1. Li2ZnSi (lithium zinc silicide) in P63/mmc, No. 194, (0001) face, slab thickness = 16.3 Å: HSE06 (remark: doubtful) E_vac − EF 2.32 eV
2. V2Ru intermetallic in P-3m1, No. 164, (10-10) face, slab thickness = 10.7 Å: HSE06 E_vac − EF 3.95 eV
3. Mg3ZnAl intermetallic in C2/m, No. 12, (110) face, slab thickness = 12.5 Å: r2SCAN E_vac − EF 3.72 eV
4. WRh2Cu intermetallic, (100) thin film, t_film ≈ 8 Å, surface ∥ parent {110}_tet: BEEF-vdW E_vac − EF 5.03 eV
5. TiMo3Ga2C2 (titanium molybdenum gallium carbide) in P3m1, No. 156, (11-20) face, slab thickness = 4.5 Å: HSE06 E_vac − EF 3.86 eV
6. Mg3Sc4Hf intermetallic in P4/mmm, No. 123, (110) face, slab thickness = 6.8 Å: HSE06 E_vac − EF 3.25 eV
7. CaPdAgZn intermetallic in R3m, No. 160, (11-20) face, slab thickness = 6.6 Å: r2SCAN E_vac − EF 3.89 eV
8. SnSe2, Bi substituting for Se in a sheet, 1 in 24: PBEsol (remark: doubtful) E_vac − EF 5.47 eV
9. Ca5Pb3 intermetallic in P63/mcm, No. 193, (10-11) face, slab thickness = 13.0 Å: HSE12s E_vac − EF 2.78 eV
10. IrRhCoCu in P3m1, (11-20) surface, 6.6 Å film: HSE06 (remark: doubtful) E_vac − EF 4.39 eV
11. Ta3Al intermetallic, (010) thin film, roughly 10 angstroms thick, using the ordered phase's crystallographic axes, outermost aluminum atoms replaced by indium: TM E_vac − EF 4.67 eV
12. Mg2RhSi in P63/mmc, (10-10) surface, 3.6 Å film: HSE06 (remark: doubtful) E_vac − EF 2.81 eV